First-principles data

Crystal; Space group; System; Method; Remark; Directionally averaged hole effective mass (harmonic mean) [m0]
GeSiO4; C2; +1.5% uniaxial strain parallel to [001]; r2SCAN; doubtful; 4.868